Simulation summary

hybrid DFT (HSE06) run on ThO(CN2) [C2/m] finished: calculated direct gap E_g^dir = 3.93 eV